DFT results

Ce2ZrS5 (Pnma)
functional: r²SCAN
mean electron effective mass: 1.30 m_e

Na2Li6PtO6 (R-3, #148)
functional: HSE06
computed least direct gap: 3.80 eV
computed band gap with spin-orbit coupling: 3.78 eV
computed least direct gap with spin-orbit coupling: 3.78 eV

BaPdZnSi2 (I-4m2)
functional: r²SCAN
states at the Fermi level per eV per atom of its element (Ba 5d): 0.42
states at the Fermi level per eV per atom of its element (Pd 4d): 0.27
states at the Fermi level per eV per atom of its element (Zn 3d): 0.015
states at the Fermi level per eV per atom of its element (Si 3p): 0.44

YScMg4Zn2 (P-4m2, #115)
functional: r²SCAN
interband ε2 (3 eV): 17
interband ε2 (5 eV): 5.1

SrBi2O6 (P-31m, #162)
functional: r²SCAN
shear modulus: 37.7 GPa
Young's modulus: 98.2 GPa
Poisson ratio: 0.30
density: 6.92 g/cm³
hydrostatic bulk modulus: 73.4 GPa
universal anisotropy index: 0.92

HfPd2Cu (P4/mmm, #123)
functional: r²SCAN
unscreened plasma energy of free electrons: 4.97 eV
least unscreened plasma energy over polarisations: 4.03 eV
lowest plasmon: 11.16 eV
sunlight absorbed by an opaque piece: 48 %
daylight through a 10 nm film: 24 %
width of hyperbolic range: 0.00 eV

MnV4Se8 (F-43m, #216)
functional: r²SCAN
bulk modulus: 61 GPa

LiBa3OsO6 (R-3c, #167)
functional: r²SCAN
volume: 15.6 Å³/atom

Au10Zn6Ga (P-31m, #162)
functional: r²SCAN
plasma frequency: 6.63 eV
rms Fermi velocity: 10.2 ×10⁵ m/s
resistivity times mean free path: 12.0 ×10⁻¹⁶ Ω m²
lowest plasma frequency: 6.51 eV
highest plasma frequency: 6.88 eV
resistivity times mean free path along best axis: 10.8 ×10⁻¹⁶ Ω m²

YScMgCo (P4mm, #99)
functional: r²SCAN
net magnetic moment: 0.26 μB/atom

C6H10O6 (C2, #5)
functional: r²SCAN+rVV10
mean Bader basin volume (C): 6.6 Å³
mean Bader basin volume (H): 5.5 Å³
mean Bader basin volume (O): 15.6 Å³

SrZn(CO3)2 (R-3, #148)
functional: r²SCAN shifted to the HSE06 gap
refractive index at 589 nm (across c): 1.75
refractive index at 589 nm (along c): 1.56

Ba8Ag3Au (R-3m, #166)
functional: r²SCAN+rVV10
electrons per atom (filled shells, Ba 5p): 6.0
band centre from the Fermi level (filled shells, Ba 5p): -14.64 eV
electrons per atom (filled shells, Ag 4d): 9.9
band centre from the Fermi level (filled shells, Ag 4d): -5.27 eV
electrons per atom (filled shells, Au 5d): 9.8
band centre from the Fermi level (filled shells, Au 5d): -4.93 eV

LiBa2TcN4 (P21/m, #11)
functional: r²SCAN shifted to the HSE06 gap
computed onset above band gap: 0.27 eV
onset of direct absorption at 10 per μm: 3.28 eV
direct absorption at 589 nm: 0.00 per μm
efficiency of an ideal solar cell 0.5 μm thick by direct absorption: 7.9 %

La2Ni4Al3 (Cmce, #64)
functional: r²SCAN
width of hyperbolic range: 0.00 eV
mean interband ε2 from 800 to 2500 nm: 42

ScPSe2S2 (P-1, #2)
functional: r²SCAN+rVV10
electrons per atom (filled shells, Sc 3d): 1.6
band centre from the valence band top (filled shells, Sc 3d): -2.31 eV
electrons per atom (filled shells, P 3p): 2.9
electrons per atom (filled shells, Se 4p): 4.5
band centre from the valence band top (filled shells, Se 4p): -2.26 eV
electrons per atom (filled shells, S 3p): 4.5

Rb5Zr2F13 (C2/m, #12)
functional: r²SCAN
mean Bader basin volume (Rb): 25.8 Å³
mean Bader basin volume (Zr): 9.8 Å³
mean Bader basin volume (F): 16.2 Å³

Rh4PtGa (Cmmm)
functional: r²SCAN
states at the Fermi level per eV per atom of its element (Rh 4d): 1.33
states at the Fermi level per eV per atom of its element (Pt 5d): 0.54
states at the Fermi level per eV per atom of its element (Ga 4s): 0.052
states at the Fermi level per eV per atom of its element (Ga 4p): 0.12

Na2CaHgF6 (R3, #146)
functional: HSE06
computed band gap: 5.13 eV

Ca3Mg2Cu2Sb4 (P-3m1, #164)
functional: r²SCAN+rVV10
electrons per atom (filled shells, Cu 3d): 9.8
band centre from the valence band top (filled shells, Cu 3d): -3.24 eV
electrons per atom (filled shells, Sb 5s): 1.7
band centre from the valence band top (filled shells, Sb 5s): -9.90 eV
electrons per atom (filled shells, Sb 5p): 4.8
band centre from the valence band top (filled shells, Sb 5p): -2.89 eV

Ba4Pt (Pm-3m, #221)
functional: r²SCAN
reflectance (450 nm): 35 %
reflectance (550 nm): 55 %
reflectance (633 nm): 59 %
reflectance (650 nm): 57 %

vanadyl phosphate (VO(PO4)) (C2/c, #15)
functional: r²SCAN
hole mass (normal to the bc plane): 1.4 m_e
hole mass (along c): 5.3 m_e
hole mass (along b): 19 m_e

CrFe2Pt (P4/mmm, #123)
functional: r²SCAN
magnetisation: 0.43 T
spin polarisation at Fermi level: -72 %

Sr2ScAlSe5 (Cmc21, #36)
functional: r²SCAN+rVV10
field gradient Vzz (Sc): 0.88 ×10²¹ V/m²
field gradient's asymmetry (Sc): 0.77
quadrupole coupling size (Sc): 4.71 MHz
highest NQR line (Sc): 0.944 MHz
field gradient Vzz (Al): -1.44 ×10²¹ V/m²
field gradient's asymmetry (Al): 0.78